{"formula": "V6MoMn5", "sg": "Immm", "xc": "r2SCAN with spin–orbit coupling", "magnetic anisotropy constant K [MJ/m³]": 0.014, "magnetic anisotropy energy (MAE) [meV per magnetic atom]": 0.0013, "magnetic polarization J (spin only) [T]": 0.08}
{"formula": "cobalt uranium oxide (CoU2O6)", "sg": "P321", "xc": "r2SCAN+U", "Bader volume averaged over Co sites [Å3]": 9.1, "Bader volume averaged over U sites [Å3]": 15.5, "Bader volume averaged over O sites [Å3]": 13.5}